Relaxed structures from a DFT study of these cases:
- interstitial F in Re (P63/mmc)
- a neutral Re vacancy in Re (P63/mmc)
- F trapped at a vacancy in Re (P63/mmc)
- F migration by the interstitial mechanism in Re (P63/mmc)

They can include metastable forms, forms that only their symmetry keeps from distorting, and reference structures, such as a clean host or a free molecule. Many lattices were held, and may come from another functional. Learned potentials proposed many of the starting structures, and made any amorphous part.

A supercell (1 F and 96 Re atoms), relaxed in r2SCAN:
97
Lattice="11.0599 0 0 -5.53 9.5782 0 0 0 13.4224" pbc="T T T"
Re -0.003 1.598 0.615
Re 2.758 1.584 1.113
Re 5.527 1.609 1.105
Re 8.295 1.581 1.113
Re -1.37 3.997 1.113
Re 1.365 3.999 1.115
Re 4.146 3.99 1.109
Re 6.912 3.991 1.111
Re -2.777 6.38 1.105
Re -0.004 6.396 1.113
Re 2.772 6.381 1.105
Re 5.529 6.386 1.109
Re -4.141 8.791 1.113
Re -1.377 8.776 1.113
Re 1.37 8.777 1.113
Re 4.132 8.791 1.115
F -0.001 1.595 2.622
Re 4.175 0.799 3.343
Re 6.883 0.799 3.347
Re 2.782 3.204 3.333
Re 8.274 3.204 3.334
Re -1.399 5.611 3.347
Re 1.399 5.612 3.342
Re -2.753 7.956 3.343
Re 2.75 7.953 3.342
Re 5.528 7.96 3.334
Re 5.527 3.198 3.359
Re 4.15 5.585 3.361
Re 6.906 5.586 3.359
Re 0 7.981 3.364
Re 1.575 0.687 3.539
Re 9.481 0.685 3.54
Re -0.002 3.418 3.541
Re 0.002 1.595 5.628
Re 2.788 1.621 5.607
Re 5.532 1.593 5.594
Re 8.275 1.623 5.611
Re -1.415 3.995 5.61
Re 1.415 3.995 5.608
Re 4.161 3.998 5.594
Re 6.899 3.998 5.59
Re -2.761 6.385 5.594
Re 0.001 6.389 5.599
Re 2.762 6.387 5.599
Re 5.53 6.369 5.593
Re -4.157 8.747 5.607
Re 4.161 8.749 5.608
Re -1.376 8.776 5.597
Re 1.38 8.777 5.599
Re 1.391 0.793 7.83
Re 4.157 0.792 7.833
Re 6.903 0.792 7.835
Re 9.67 0.792 7.827
Re 0.002 3.201 7.827
Re 2.773 3.198 7.85
Re 5.529 3.193 7.831
Re -1.382 5.598 7.835
Re 1.379 5.6 7.834
Re 4.147 5.587 7.83
Re 6.912 5.588 7.831
Re -2.755 7.976 7.833
Re -0.002 7.983 7.806
Re 2.752 7.978 7.834
Re 5.529 7.972 7.85
Re 8.287 3.197 7.854
Re -0.001 1.597 10.009
Re 2.779 1.609 10.029
Re 8.279 1.607 10.029
Re -1.401 3.999 10.028
Re 1.401 3.998 10.03
Re -4.152 8.761 10.029
Re 4.151 8.76 10.03
Re 5.529 1.592 10.069
Re 4.153 3.995 10.07
Re 6.904 3.996 10.071
Re -2.762 6.388 10.069
Re -0.003 6.385 10.062
Re 2.761 6.387 10.068
Re 5.529 6.378 10.07
Re -1.381 8.779 10.06
Re 1.381 8.782 10.062
Re 1.43 0.77 12.192
Re 9.625 0.773 12.192
Re -0.004 3.25 12.192
Re 4.157 0.801 12.309
Re 6.898 0.801 12.306
Re 2.764 3.198 12.308
Re 5.526 3.196 12.299
Re 8.289 3.196 12.313
Re -1.393 5.598 12.306
Re 1.387 5.598 12.305
Re 4.145 5.588 12.294
Re 6.907 5.588 12.299
Re -2.763 7.972 12.309
Re -0.003 7.983 12.295
Re 2.757 7.972 12.306
Re 5.525 7.979 12.308

A supercell (1 F and 95 Re atoms), relaxed in r2SCAN:
96
Lattice="11.0599 0 0 -5.53 9.5782 0 0 0 13.4224" pbc="T T T"
F 0.003 1.595 0.185
Re 2.802 1.563 1.141
Re 5.53 1.598 1.117
Re 8.258 1.563 1.141
Re -1.373 4.041 1.14
Re 1.37 4.043 1.142
Re 4.163 4 1.117
Re 6.896 4.001 1.116
Re -2.767 6.385 1.117
Re 0 6.403 1.119
Re 2.766 6.385 1.117
Re 5.529 6.367 1.117
Re -4.1 8.764 1.141
Re -1.371 8.774 1.117
Re 1.368 8.772 1.119
Re 4.096 8.766 1.142
Re 1.343 0.821 3.305
Re 9.709 0.817 3.303
Re 0 3.155 3.301
Re 2.767 3.194 3.343
Re 8.289 3.196 3.348
Re 5.53 7.979 3.344
Re 4.155 0.795 3.364
Re 6.902 0.797 3.364
Re 5.528 3.197 3.355
Re -1.386 5.597 3.364
Re 1.38 5.598 3.364
Re 4.145 5.588 3.356
Re 6.908 5.587 3.355
Re -2.758 7.977 3.364
Re -0.002 7.983 3.359
Re 2.754 7.979 3.364
Re 2.752 1.594 5.55
Re 5.528 1.593 5.593
Re 8.306 1.592 5.55
Re -1.373 3.983 5.55
Re 1.376 3.984 5.55
Re 4.146 3.989 5.603
Re 6.915 3.989 5.601
Re -2.763 6.388 5.593
Re -0.001 6.387 5.608
Re 2.763 6.387 5.592
Re 5.531 6.388 5.603
Re -4.152 8.793 5.55
Re -1.38 8.778 5.604
Re 1.381 8.78 5.608
Re 4.15 8.788 5.551
Re 0 1.596 5.708
Re 1.394 0.792 7.836
Re 4.143 0.807 7.821
Re 6.916 0.806 7.818
Re 9.667 0.791 7.837
Re 0.001 3.205 7.837
Re 2.763 3.194 7.808
Re 5.531 3.195 7.838
Re 8.298 3.191 7.808
Re -1.388 5.58 7.818
Re 1.387 5.585 7.82
Re 4.148 5.587 7.838
Re 6.911 5.585 7.838
Re -2.775 7.981 7.82
Re -0.006 7.985 7.846
Re 2.769 7.979 7.82
Re 5.528 7.983 7.808
Re 0.002 1.595 9.991
Re 2.765 1.605 10.102
Re 5.53 1.59 10.058
Re 8.297 1.603 10.099
Re -1.388 3.985 10.099
Re 1.39 3.986 10.101
Re 4.147 3.991 10.059
Re 6.914 3.99 10.063
Re -2.76 6.388 10.057
Re -0.001 6.384 10.053
Re 2.757 6.39 10.058
Re 5.53 6.386 10.059
Re -4.154 8.775 10.101
Re -1.377 8.777 10.057
Re 1.383 8.781 10.053
Re 4.155 8.776 10.101
Re 1.455 0.757 12.274
Re 4.157 0.794 12.294
Re 6.907 0.795 12.292
Re 9.608 0.753 12.274
Re 5.529 3.192 12.303
Re 8.303 3.188 12.35
Re 0.004 3.276 12.274
Re -1.383 5.594 12.292
Re 1.383 5.595 12.292
Re 4.146 5.588 12.298
Re 6.912 5.588 12.303
Re -2.757 7.976 12.294
Re 0 7.982 12.291
Re 2.758 7.977 12.293
Re 2.761 3.189 12.354
Re 5.53 7.986 12.354
